## Cr-Co-In-Ga compound Cr2Co8In5Ga (space group I4/mmm)
DFT (r2SCAN) results
heat of formation: 0.15 eV atom⁻¹

## MoSnS4 (molybdenum tin sulfide) (space group Pmmn)
DFT-PBEsol results
remark: doubtful: it includes the strain energy of another functional's geometry
heat of formation: -0.40 eV atom⁻¹

## Ti6In6P2N (space group C2/m)
SG4 results
remark: doubtful: it includes the strain energy of another functional's geometry
heat of formation: -0.69 eV atom⁻¹

## Ru4GaGe3 (space group R3)
TM results
remark: doubtful: it includes the strain energy of another functional's geometry
heat of formation: -0.40 eV atom⁻¹

## Pb3MgS4 (lead magnesium sulfide) (space group Pmn21)
hybrid DFT (HSE06) results
heat of formation: -0.73 eV atom⁻¹

## Ti6Ge2Ta (space group P-62m)
DFT-PBEsol results
heat of formation: -0.31 eV atom⁻¹

## Ca-Mn-Au compound CaMnAu2 (space group Fm-3m)
DFT (r2SCAN) results
heat of formation: -0.50 eV atom⁻¹

## Al3In2BN6 (space group R3)
PBEsol+D3(BJ) results
remark: doubtful: it includes the strain energy of another functional's geometry
heat of formation: -0.86 eV atom⁻¹

## Rh2CoSe2O2 (space group Imma)
r²SCAN+rVV10 results
remark: doubtful: it includes the strain energy of another functional's geometry
heat of formation: -0.52 eV atom⁻¹

## AlNbO4 (aluminum niobium oxide) (space group Cmcm)
DFT (r2SCAN) results
heat of formation: -2.99 eV atom⁻¹

## SiZr3SnO10 (space group R3m)
SCAN+rVV10 results
remark: doubtful: it includes the strain energy of another functional's geometry
heat of formation: -2.99 eV atom⁻¹

## Lu-Pt compound Lu2Pt (space group Pnma)
DFT-PBEsol results
heat of formation: -0.94 eV atom⁻¹

## Ag2Li2MoO4 (silver lithium molybdenum oxide) (space group C2/m)
DFT (r2SCAN) results
heat of formation: -1.44 eV atom⁻¹

## SrSnS2 (strontium tin sulfide) (space group Amm2)
DFT (r2SCAN) results
heat of formation: -1.46 eV atom⁻¹

## AgInSe2 (silver indium selenide) (space group Ama2)
hybrid DFT (HSE06) results
remark: doubtful: it includes the strain energy of another functional's geometry
heat of formation: -0.51 eV atom⁻¹
observed: AgInSe2 (I-42d): formation enthalpy = -241.8 kJ/mol, or -0.6265 eV/atom

## Ca-Pt-Cu-Al compound Ca2PtCuAl4 (space group Amm2)
SevenNet-l3i5 (machine-learned potential) results
heat of formation: -0.61 eV atom⁻¹

## Ru-Rh-Ni-Cu compound RuRhNiCu (space group Cmm2)
PET-OMat-S (machine-learned potential) results
heat of formation: 0.27 eV atom⁻¹

## Zn-Ni-Cu-Ga compound Zn4NiCuGa2 (space group P4/mmm)
hybrid DFT (HSE06) results
heat of formation: -0.04 eV atom⁻¹

## MnAg2Sr2O2Se2 (space group I4/mmm)
DFT (r2SCAN) results
heat of formation: -1.70 eV atom⁻¹

## Sr4Si3O10 (space group I4/mmm)
WC results
remark: doubtful: it includes the strain energy of another functional's geometry
heat of formation: -2.98 eV atom⁻¹

## MgPb5SeTe5 (space group P3m1)
LAK results
remark: doubtful: it includes the strain energy of another functional's geometry
heat of formation: -0.54 eV atom⁻¹

## KBaP (potassium barium phosphide) (space group F-43m)
PET-MAD-S 1.6+D3(BJ) (machine-learned potential) results
heat of formation: -0.91 eV atom⁻¹

## MgHg2Pb2Te5 (space group Imm2)
hybrid DFT (HSE06) results
heat of formation: -0.40 eV atom⁻¹

## LaBi4ScO9 (lanthanum bismuth scandium oxide) (space group Cm)
DFT (r2SCAN) results
remark: doubtful: it includes the strain energy of another functional's geometry
heat of formation: -2.02 eV atom⁻¹

## TiPtNi2Ge2 (titanium platinum nickel germanide) (space group P4mm)
optB86b-vdW results
remark: doubtful: it includes the strain energy of another functional's geometry
heat of formation: -0.45 eV atom⁻¹

## CrFe (space group Pmma)
RPA@r²SCAN results
remark: doubtful: it includes the strain energy of another functional's geometry
heat of formation: 0.22 eV atom⁻¹

## SrNiPdSi (space group P63mc)
DFT-PBEsol results
heat of formation: -0.59 eV atom⁻¹

## WRhCoCu (space group F-43m)
SCAN results
remark: doubtful: it includes the strain energy of another functional's geometry
heat of formation: 0.03 eV atom⁻¹

## HfZr2TiN4 (hafnium zirconium titanium nitride) (space group C2)
hybrid DFT (HSE06) results
remark: doubtful: it includes the strain energy of another functional's geometry
heat of formation: -1.79 eV atom⁻¹

## 4H-SiC, started as P63mc (form 2)
MS-B86bl results
heat of formation: -0.28 eV atom⁻¹
observed: formation enthalpy = -66.6 kJ/mol, or -0.345 eV/atom (4H)

## SnP2O6F2 (space group P-3)
r²SCAN+D3(BJ) results
heat of formation: -2.45 eV atom⁻¹

## Ti5Hf3C4S2O2 (space group Pm)
DFT-PBEsol results
heat of formation: -1.55 eV atom⁻¹